| Crystal | Space group | Case | Theory | Result |
|---|---|---|---|---|
| Cu₂Co₃La | P6/mmm, #191 | - | WC | total magnetic moment per atom 0.63 Bohr magnetons per atom |
| CdNiC2O6 | R-3 | +1% biaxial strain in the (0001) plane | SevenNet-0 (machine-learned potential) | volume 10.6 Å^3/atom |
| AgBS₂ | I-42d, #122 | -2% biaxial strain in the (001) plane | DFT (PBEsol) | calculated lowest direct bandgap 2.050 eV |
| Ga₄In₂Sb₅P | Cm, #8 | - | DFT (PBEsol) | G_H 27.39 GPa; polycrystalline Young's modulus (Hill) 69.68 GPa; highest phonon frequency at q = 0 for the cell used in the calculation 324.2 cm^-1; alloy formation enthalpy from the Cmc21 parent compounds InGa₂P₃ and InGa₂Sb₃ 27.70 meV/atom; polycrystalline Poisson's ratio ν (Hill average) 0.272; calculated Vickers hardness (empirical relation) 4.136 GPa |